First-principles data

H⁻ production by DEA to gas-phase InH$_3$ with InH$_2$ as the neutral fragment by CCSD(T)//ωB97X-D3(BJ) (remark: not checked against measurements) -> E$_{th}$ (thermochemical, 0 K) 2.32 eV
gas-phase dissociative ionization e⁻ + ZnEt2(OMe2) → ZnEt2 + Me2O⁺ + 2 e⁻ by ωB97M-V//ωB97X-D3(BJ) (remark: not checked against measurements) -> E$_{th}$ (thermochemical, 0 K) 10.03 eV
electron attachment to an isolated IrCl(PF3)2 molecule with dissociation into neutral IrCl(PF3) and the PF3⁻ anion by r²SCAN-D4//ωB97X-D3(BJ) (remark: not checked against measurements; includes a large, rough spin-orbit shift) -> E$_{th}$ (thermochemical, 0 K) 3.03 eV
the gas-phase dissociative electron attachment e⁻ + Nb(NH2)3 → Nb(NH2)2⁻ + NH2 by B2GP-PLYP-D3(BJ)//ωB97X-D3(BJ) (remark: not checked against measurements; spin-contaminated) -> E$_{th}$ (thermochemical, 0 K) 3.59 eV
gas-phase ion-pair dissociation e⁻ + CHFBr$_2$ → CHBr$_2$⁺ + F⁻ + e⁻ by B2GP-PLYP-D3(BJ)//ωB97X-D3(BJ) (remark: not checked against measurements) -> E$_{th}$ (thermochemical, 0 K) 9.17 eV
electron-impact fragmentation of Si$_2$H$_3$ gas into the anion SiH$_2$⁻ and the cation SiH⁺, parent molecule: disilenyl radical by B2GP-PLYP-D3(BJ)//ωB97X-D3(BJ) (remark: not checked against measurements) -> E$_{th}$ (thermochemical, 0 K) 9.30 eV
Br⁻ production by DEA to gas-phase RuBr$_4$ with RuBr$_3$ as the neutral fragment by CCSD(T)//ωB97X-D3(BJ) (remark: not checked against measurements) -> E$_{th}$ (thermochemical, 0 K) -1.23 eV
dissociative ionization of gaseous PbCl$_3$ into PbCl$_2$ + Cl⁺ + 2 e⁻ by electron impact by CCSD(T)//ωB97X-D3(BJ) (remark: not checked against measurements) -> E$_{th}$ (thermochemical, 0 K) 13.87 eV
the gas-phase ion-pair formation e⁻ + SiCl2I → SiClI⁺ + Cl⁻ + e⁻ by B2GP-PLYP-D3(BJ)//ωB97X-D3(BJ) (remark: not checked against measurements) -> E$_{th}$ (thermochemical, 0 K) 8.38 eV
gas-phase dissociative electron attachment e⁻ + ZrCpCl3 → ZrCpCl2 + Cl⁻ by PBE0-D3(BJ)//ωB97X-D3(BJ) (remark: not checked against measurements) -> E$_{th}$ (thermochemical, 0 K) 1.16 eV
the gas-phase ion-pair formation e⁻ + MoCl(CO)3 → Mo(CO)3⁺ + Cl⁻ + e⁻ by B2GP-PLYP-D3(BJ)//ωB97X-D3(BJ) (remark: not checked against measurements) -> E$_{th}$ (thermochemical, 0 K) 8.26 eV
gas-phase ion-pair dissociation e⁻ + SbClBr → SbCl⁺ + Br⁻ + e⁻ by ωB97M-V//ωB97X-D3(BJ) (remark: not checked against measurements) -> E$_{th}$ (thermochemical, 0 K) 7.74 eV